Simulation summary

## rhombohedral Lu₆UO₁₂, temperature: 300, grain: 20, mass of: U, mass: 183.8
Boltzmann equation in r2SCAN, with U's mass set to 183.8 results
average lattice thermal conductivity at 300 K (BTE, r2SCAN) with the atomic mass of one element changed: 4.82 W/(m·K)
maximum directional κL at 300 K from the r2SCAN phonon Boltzmann transport equation with one element's mass modified: 5.78 W/(m·K)
lowest directional κL at 300 K (r2SCAN, phonon BTE, mass of one element altered): 4.33 W/(m·K)
ratio of maximum to minimum directional lattice thermal conductivity at 300 K from the Boltzmann transport equation with r2SCAN and an altered atomic mass for one element: 1.33
isotopically pure average lattice thermal conductivity at 300 K (r2SCAN, BTE, one element's mass changed): 4.82 W/(m·K)
mean relative phonon linewidth at 300 K (BTE, r2SCAN, one element's mass changed): 2.10 %

## orthorhombic ZrGe₇O₁₆ [No. 71]
HSE06 results
high-frequency relative permittivity: 3.97
lowest zone-center optical phonon frequency: 36 cm-1
maximum zone-center phonon frequency with LO-TO splitting: 912 cm-1

## rhombohedral MgNi₄O₈ [No. 166]
Boltzmann equation in r2SCAN+U results
remark: without scattering by spins
lattice thermal conductivity anisotropy κ_max/κ_min at 300 K (r2SCAN+U): 4.59
lowest directional κL at 300 K (r²SCAN+U): 9.68 W/(m·K)
directionally averaged κL at 300 K (BTE, r2SCAN+U): 32.86 W/(m·K)

## tetragonal Sn₄Se₄Br [No. 87]
r2SCAN+rVV10 results
degree of current spin polarization (negative when minority-spin dominated): 0.00 %
r.m.s. velocity on the Fermi surface: 5.96 10⁵ m/s
smallest principal value of the plasma frequency tensor: 1.67 eV
ρ0λ: 33.5 10⁻¹⁶ Ω m²
ρ0λ along the optimal transport axis: 14.5 10⁻¹⁶ Ω m²
resistivity–mean free path product along the least favorable axis: 97.9 10⁻¹⁶ Ω m²